First-principles data

Formula; Symmetry; System; Method; ¹³C Fermi contact term a [MHz]; ¹³C anisotropic hyperfine parameter b (A∥ = a + 2b) [MHz]; ∫(ρ↑ − ρ↓) dV over the atom's Voronoi cell [electrons]
4H-SiC; P63mc; B on Si's site next to Ga on Si's site, 4H polytype, charge -1, spin 1/2, on the hexagonal site of Si and the hexagonal site of Si, about C1 symmetry, nucleus: C with 3 Si at 1.85 to 1.87 Å and 1 Ga at 1.98 Å, 3.29 Å from the atom with the most spin; PBEsol on HSE06 geometries; 3.96; 6.32; 0.058